Computed values

Within ωB97M-V//ωB97X-D3(BJ), the gas-phase dissociation GaCl2(StBu)⁺ → GaCl(StBu)⁺ + Cl (remark: not checked against measurements) is found to have a dissociation energy at 0 K of 2.15 eV.

the dissociation of GeFCl⁻ into GeF⁻ and Cl in the gas phase was studied in ωB97M-V//ωB97X-D3(BJ) (remark: not checked against measurements), where its dissociation energy at 0 K equals 4.41 eV.

the dissociation of RhI3⁻ into RhI2⁻ and I in the gas phase was studied in ωB97M-V//ωB97X-D3(BJ) (remark: not checked against measurements; unsure, as CCSD(T) disagrees; includes a large, rough spin-orbit shift; a ground state's spin is unsure), where its dissociation energy at 0 K equals 1.61 eV.

the gas-phase dissociation SiH(OMe)⁻ → Si(OMe)⁻ + H was studied in ωB97M-V//ωB97X-D3(BJ) (remark: not checked against measurements), where its dissociation energy at 0 K equals 3.13 eV.

the reaction NbF5(OH2)⁺(g, rearranged) → NbF4(OH2)⁺(g) + F(g) was studied in ωB97M-V//ωB97X-D3(BJ) (remark: not checked against measurements), where its dissociation energy at 0 K equals 0.97 eV.

the dissociation of GeClI2⁻ into GeI2⁻ and Cl in the gas phase was studied in ωB97M-V//ωB97X-D3(BJ) (remark: not checked against measurements), where its dissociation energy at 0 K equals 4.13 eV.

the gas-phase dissociation RhH(PF3)3⁺ → RhH(PF3)2 + PF3⁺ was studied in ωB97M-V//ωB97X-D3(BJ) (remark: not checked against measurements), where its dissociation energy at 0 K equals 4.74 eV.

gas-phase fragmentation of the CoHCl⁻ anion to Cl⁻ and neutral CoH was studied in ωB97M-V//ωB97X-D3(BJ) (remark: not checked against measurements), where its dissociation energy at 0 K equals 2.43 eV.